formula & symmetry & system & functional & remark & result & measured \\
\hline
monoclinic Co4PdPt & No. 8 & - & HSE & - & density of states within about 0.2 eV of the Fermi energy 0.279 states/eV per atom; spin polarization ratio near the Fermi energy -17.74 %; largest local magnetic moment (spin contribution) 2.233 Bohr magnetons & - \\
cubic Ca2ScBiO6 & No. 225 & - & MS-PBEl & - & volume 14.0 Å³/atom & - \\
Ni3Pd3AgBi & Amm2 & spins alternating (001) planes & GGA-PBEsol & - & net spin moment 0.10 Bohr magnetons per atom & - \\
trigonal Rh3Pt2Ni & No. 156 & - & optB86b-vdW & not the ground state & density of states within about 0.2 eV of the Fermi energy 1.933 states/eV per atom; spin polarization ratio near the Fermi energy -4.75 %; largest local magnetic moment (spin contribution) 0.720 Bohr magnetons & - \\
tetragonal magnesium boron nitride & No. 123 & -0.75% biaxial strain in the (100) plane & GW (G0W0 from r2SCAN) & - & theoretical lowest direct band-gap energy E_dir 1.865 eV & - \\
Sr2ZrTiO6 & P21/c & on the lattice of Sr2ZrSnO6 & r²SCAN & - & theoretical band gap 2.94 eV & - \\
orthorhombic ZnGaF5 & No. 71 & +3% uniaxial strain along [100] & PBEsol+D3(BJ) & - & theoretical lowest direct band-gap energy E_dir 4.023 eV & - \\
orthorhombic LiLa2O3H & No. 71 & - & r2SCAN+rVV10 & - & theoretical lowest direct band-gap energy E_dir 3.099 eV & - \\
tetragonal Ti4Mn3Fe & No. 123 & +3% biaxial strain in the (100) plane, other dimensions held & r²SCAN & - & theoretical band gap 0.00 eV & - \\
rhombohedral mercury sulfide & No. 160 & on the lattice of CdS & GGA-PBEsol & - & K0 68 GPa & unstrained HgS (cinnabar, P3121): bulk modulus 19.4 GPa (diamond-anvil powder XRD) \\
C7H6BrN3O4S2 & P1 & - & rVV10 & doubtful: the cell isn't fully relaxed & theoretical band gap 3.26 eV & - \\
tetragonal Ag6CdGa & No. 123 & - & vdW-DF3-opt2 & - & formation energy -0.03 eV per atom & - \\
cubic Ba2HfNbO6 & No. 225 & +3% biaxial strain in the (111) plane, other dimensions held & HSE & - & density of states within about 0.2 eV of the Fermi energy 0.199 states/eV per atom & - \\
orthorhombic tin monoxide & No. 64 & at 2 GPa & GLLB-SC & - & hole eff. mass (directional harmonic avg.) 0.879 mₑ & - \\
A15 Cr3Ru & Pm-3n & - & HSE & - & isotropic Poisson ratio (VRH) 0.332; longitudinal wave speed cL in a polycrystal 7.003 km s⁻¹; polycrystalline shear wave velocity 3.514 km s⁻¹; elastic-constant Debye temperature TD 514.0 K & - \\
orthorhombic Pd3Co2 & No. 65 & - & r²SCAN & - & volume 13.5 Å³/atom & - \\